ordered Pt₃Si₀.₂₅Ge₀.₇₅ (P4̄2m, no. 111) by PET-OMat-S (machine-learned potential) → highest zone-centre vibration of the computed cell 362.6 cm⁻¹
Y₂ScRh₃ (Cmmm, no. 65) by PET-OMat-S (machine-learned potential) → volume 19.1 Å³/atom
HfTa₂NbC₄ (R3m, no. 160), (112̄0) facet, slab thickness = 7.9 Å by v2-sregTM → work function 3.79 eV
VPt₂S₆ (P3̄m1, no. 164), Fe_V, 1/4 substitution by r2SCAN+rVV10 → lattice constant a 3.501 Å, lattice constant c 15.67 Å, mean distance from the doped site to its 6 nearest neighbours 2.379 Å, change in volume per atom -0.173 %
hcp Ca (P63/mmc) by OFR2 → density of states within about 0.2 eV of the Fermi level 1.276 states/eV per atom, mean Fermi velocity 3.721 10⁵ m/s
TiMo₆ (Fmmm, no. 69), (100) facet, slab thickness = 4.7 Å by DFT-r2SCAN → mean distance to the nearest neighbour 2.506 Å, distance between the film's outermost nuclei 3.062 Å, shortest distance between two atoms 2.431 Å
chalcopyrite-type ZnSnSb₂, Ta_Sn, 1/8 substitution by DFT-r2SCAN → lattice constant a 6.306 Å, lattice constant c 12.62 Å, mean distance from the doped site to its 4 nearest neighbours 2.714 Å, change in volume per atom -0.577 %
In₂Ga₂BNP₄ (Cm, no. 8) by DFT (LDA) → computed band gap 0.00 eV
Ag₃Cu (P6₃/mmc, no. 194) by DFT-r2SCAN → density of states within about 0.2 eV of the Fermi level 0.292 states/eV per atom
ordered CsCl₀.₇₅Br₀.₂₅ (I4/mmm, no. 139), (100) facet, slab thickness = 10.5 Å by DFT-HSE06 → ionization energy 6.37 eV
ordered InTe₀.₅Se₀.₅ (P3̄m1, no. 164) by PBEsol+D3(BJ) (remark: doubtful: it includes the strain energy of another functional's geometry) → formation energy -0.28 eV/atom
Mg₂Pt₃Si (R3̄m, no. 166) by DFT-PBEsol → elastic constant C33 310.6 GPa, elastic constant C44 49.25 GPa, Poisson's ratio (Hill average) 0.305, longitudinal speed of sound in a polycrystal 4.803 km/s, transverse speed of sound in a polycrystal 2.542 km/s, elastic Debye temperature 336.4 K